Computed values

[optB88-vdW] La4CuAu2Ge [Pmm2, #25] (remark: doubtful: it includes the strain energy of another functional's geometry): energy of mixing ΔE_mix (reference states: La4Au3Ge and La4Cu3Ge, both in space group Pmm2) = 5.555 meV atom⁻¹